Computed values

crystal, space group, method, "speed of sound (shear waves, polycrystal) [km s⁻¹]", elastic-constant Debye temperature TD [K]
AuPdRhZr, "Pmmm, no. 47", SOGGA, 2.789, 369.6
InLi₅O₄, "C2/m, no. 12", PBEsol, 3.185, 482.0
Ga₂ZnTe₂Se₂, "C2, no. 5", PBEsol+U+D3(BJ)-ATM, 2.084, 233.9
VNbB₈, "C2/m, no. 12", PET-MAD-S 1.6 (machine-learned potential), 7.311, 1176
GaIn₂Ag₃O₆, "C2/m, no. 12", r2SCAN, 2.251, 315.1
AgSbO₂, "Pnma, no. 62", r2SCAN, 1.356, 174.5
Rb2GeSeTe, P21/m, PBEsol, 1.199, 118.6
Sr2Pd2Mn2SiGe3, C2, PET-OMat-S (machine-learned potential), 2.711, 337.8
Ga₅AlNi₄V₂, "I4/mmm, no. 139", PET-OMat-S (machine-learned potential), 2.702, 384.9
HfCu₂S₃, "P2₁/m, no. 11", PBEsol, 2.171, 273.7
Al₃In₂MgY₃La₃, "Imm2, no. 44", PET-OMat-S (machine-learned potential), 2.286, 252.1
SnCsF₂Br, "Cm, no. 8", PBEsol, 0.986, 106.2